DFT results

When a regular Si-O bond near the interface of SiO2 on the polar faces of 4H-SiC (model 3) (0.2 Å into the amorphous SiO2 from interface 1, the Si face, (0001), of 4H-SiC against SiO2, total charge 0, reaction: Si-O + H2O → Si-OH + H-O) is calculated with r2SCAN (remark: one path at one site in one model; a route with other bond changes is lower; HSE06 and r2SCAN have different tops; r2SCAN's zero-point terms may not suit the hybrids; only H's modes are counted; not checked against measurements), the ΔZPE of the forward barrier for H is -0.136 eV, the zero-point correction to the forward migration or reaction barrier for ²H is -0.096 eV, the change in reverse barrier height due to zero-point energy, H case is -0.116 eV, the ΔZPE of the reverse barrier with deuterium is -0.082 eV, the ZPE correction to the reaction energy (H) is -0.020 eV and the reaction-energy shift from zero-point motion for ²H is -0.014 eV.

When oxygen atom at a regular site near the amorphous Al₂O₃/amorphous In₃GaZn₂O₈ interface (2.0 Å into the amorphous Al2O3 from interface 1, total charge +1, reaction: O-H → H on another O, sought towards the channel's middle) is calculated with r2SCAN (remark: one path at one site in one model; only H's modes are counted; not checked against measurements), the ΔZPE of the forward barrier for H is -0.097 eV, the zero-point correction to the forward migration or reaction barrier for ²H is -0.068 eV, the ZPE correction to the reaction energy (H) is 0.036 eV and the reaction-energy shift from zero-point motion for ²H is 0.025 eV.